DFT results

formula, case, theory, remark, result
CN-covered Sc/Si-terminated ScSi(010) (c < a < b setting), 1.16 nm² cell, optB88-vdW//rev-vdW-DF2, "not checked against measurements; the surface itself rearranges; may be far too high, as forms that rebuild the surface were set aside", "average formation energy per adsorbate at a coverage of 8.6 nm⁻², relative to gas-phase CH4, NH3 and H2 1.87 eV; average formation energy per adsorbate at a coverage of 9.5 nm⁻², relative to gas-phase CH4, NH3 and H2 2.00 eV; average formation energy per adsorbate at a coverage of 10.3 nm⁻², relative to gas-phase CH4, NH3 and H2 2.24 eV"
"Ge(SiH3)2(OH)-GeH3/H2O etch reaction (SiGe cluster model, Ge-Ge bond breaking, aqueous)", "3 further explicit waters, in pure water, associative path", PBE0-D3(BJ)/SMD//B3LYP-D4, this method missed its lab check; ωB97M-V's barriers for Ge and SiGe are far above those from measured etch rates, "ΔG‡(25 °C, largest rise from reactants or any earlier minimum) 141.4 kJ/mol; log10 of the per-bond transition state theory rate in s⁻¹ at 25 °C in pure H2O -12.0"
gas-phase oxidative-addition pathway from Ru(CO)3 + NH3 to RuH(NH2)(CO)3, -, transition-state theory with Eckart tunneling on r²SCAN-D4//ωB97X-D3(BJ), "the same calculation in ωB97M-V missed its lab check on rates; overstated, as the saddle lies below the reactants; may be far slower at low pressure", "log10 k at 100 °C (high-pressure limit, k in cm³ molecule⁻¹ s⁻¹) -9.3; log10 k at 200 °C (high-pressure limit, k in cm³ molecule⁻¹ s⁻¹) -9.7; log10 k at 300 °C (high-pressure limit, k in cm³ molecule⁻¹ s⁻¹) -10.3; log10 k at 400 °C (high-pressure limit, k in cm³ molecule⁻¹ s⁻¹) -10.8"
amorphous TiO2 with 4.1 OH per 100 Å² of surface, "reaction Ru(tmm)(CO)3 → Ru(tmm)(CO)2* + CO (Ru(tmm)(CO)3 = tricarbonyl(trimethylenemethane)ruthenium) at a full inhibitor layer of acetic acid (bound by AcOH + OH* → C2H3O2* + H2O; 4.1 per nm²), 1.46 nm² cell", HSE06-D3(BJ)//r²SCAN+rVV10, not checked against measurements; an unconfirmed saddle; one patch of a glass that a learned potential made, "energy of the transition state with respect to the separated reactants 1.05 eV; activation energy Ea referenced to the adsorbed state 1.95 eV; transition-state destabilization by the inhibitor (positive if raised), inhibited minus uninhibited surface at their respective best sites 0.25 eV"
ethylcyclopentadienyl adsorbates on nickel (111), 1.32 nm² cell, RPBE//rev-vdW-DF2, not checked against measurements, "ΔEf per adsorbate at 0.8 nm^-2 vs. CH4(g) and H2(g), mean 7.74 eV; ΔEf per adsorbate at 1.5 nm^-2 vs. CH4(g) and H2(g), mean 7.93 eV; ΔEf per adsorbate at 2.3 nm^-2 vs. CH4(g) and H2(g), mean 7.97 eV; ΔEf per adsorbate at 3.0 nm^-2 vs. CH4(g) and H2(g), mean 8.43 eV"
La-substituted wurtzite Al0.83Sc0.17N (8.33% cation-site substitution), "stress-free, one quasi-random Al36Sc8La4N48 cell, single domain", hybrid DFT (HSE06), the same calculation in r2SCAN+rVV10 missed its lab check, "d33 12.7 pm/V; d31 -4.9 pm/V; d15 -4.7 pm/V; clamped-film piezoelectric coefficient d33,f along c 8.17 pm/V"
W(CO)6 adsorbed on OH-terminated amorphous Al2O3 (7.2 OH nm⁻²), "coverage 0.90 per nm², intact", r²SCAN+rVV10, "not checked against measurements; one small patch, and a learned potential made the glass; the surface is metastable, as it has a lower form; a bond of the surface opens", "E_slab+ads − E_slab − E_ads,free -0.82 eV"
substitutional Cl at the O site in amorphous InGaZnO4 quenched at 270 K/ps, "charge -1, as a chloride ion, with two electrons trapped near it, with Cl bonded to Ga at 2.22 Å, Zn at 2.44 Å, In at 2.67 Å", DFT (r2SCAN), a learned potential made the glass; in a larger cell the conduction band may take its electrons, harmonic frequency of the defect's highest localized mode with the host clamped 316 cm⁻¹; Bader charge of that Cl -0.58 e